The (110) surface of YCuP (I41md) (5.5 Å film) was studied in HSE, where its theoretical band gap equals 0.48 eV.
Within HSE12s, the (11-20) BeZn4S3Te2 surface (R3m) (slab thickness = 3.9 Å) is found to have a theoretical band gap of 3.79 eV.
Within r²SCAN, MgHgS2 (Pna21) is found to have a theoretical band gap of 1.80 eV.
A freestanding sheet of At (Cmce) (2-layer stack) was studied in PBEsol+D3(BJ), where its theoretical band gap equals 0.66 eV.
Sc2ZnGa (Fm-3m) was studied in GGA-PBEsol, where its theoretical band gap equals 0.00 eV.
the (001) NbNi2 surface (I4/mmm) (slab thickness = 7.8 Å) was studied in HSE, where its theoretical band gap equals 0.00 eV.
the (100) Ga4AlSb5 surface (I-4m2) (slab thickness = 6.5 Å) was studied in HISS, where its theoretical band gap equals 0.74 eV. Experiment gives Al0.2Ga0.8Sb (alloy, F-43m) a band gap of 0.94 eV (300 K, cast ingot, p-type 8.6e17 to 2.8e18 cm-3, optical).
Within r2SCAN+SOC, the (110) Mg3ZrPt2 surface (Pmc2_1) (slab thickness = 7.4 Å) is found to have a theoretical band gap of 0.00 eV.
the (001) SrMg2Rh surface (Cmcm) (slab thickness = 4.0 Å) was studied in DFT-LDA, where its theoretical band gap equals 0.00 eV.
Within HSE, the (100) LaAuAl surface (Imm2) (slab thickness = 6.9 Å) is found to have a theoretical band gap of 0.00 eV.
Within HSE, In2Ga2B4As5P3 (P1) is found to have a theoretical band gap of 0.86 eV.
The (100) surface of MgMo2Si2 (P4/mbm) (6.6 Å film) was studied in HSEsol, where its theoretical band gap equals 0.00 eV.